DFT results

[r²SCAN] InGa3Al2As6 [P3m1], +1% biaxial strain in the (11-20) plane, other dimensions held: hole mass (harmonic mean over directions) = 0.199 m_e, energy relative to the unstrained cell = 2.407 meV/atom, mean in-plane stress, positive in tension = 1.675 GPa
[vdW-DF2] Si2GeO6 [C2] (remark: doubtful): hole mass (harmonic mean over directions) = 3.323 m_e
[PBE+D3(BJ)] ordered MoSe1.25Te0.75 [P3m1] (remark: doubtful: the gap is so narrow that the bands may be inverted): hole mass (harmonic mean over directions) = 1.262 m_e
[LDA] ordered Mg0.5Zn0.5O [P3m1]: hole mass (harmonic mean over directions) = 1.006 m_e
[PBE] MgZn5O6 [P3m1]: hole mass (harmonic mean over directions) = 0.676 m_e
[PBEsol] ordered Hf0.5Ti0.5S2, two-dimensional (2D) nanosheet: hole mass (harmonic mean over directions) = 0.187 m_e
[revPBE] ordered Ge0.125Si0.875C [P3m1]: hole mass (harmonic mean over directions) = 0.623 m_e
[PBEsol] ZrGeSi2O8 [P3m1]: hole mass (harmonic mean over directions) = 1.832 m_e